Formula	Symmetry	Method	Remark	Highest-frequency Γ mode without LO–TO splitting [cm-1]
Cu₂MnSb	Fm3̄m	DFT-PBEsol	without LO-TO splitting	164